compound	system	theory	remark	Cd–Si distance to the 4 nearest Si neighbors [Å]	radial force constant k_r between Cd and each of its 4 nearest Si neighbours [eV/Å²]
β-SiC	Cd-for-C substitution (Cd_C), q = +1, spin state 2S = 3	DFT-HSE06	its small supercell probably lowers the symmetry; from a small supercell, whose images affect the defect strongly	2.30	12.4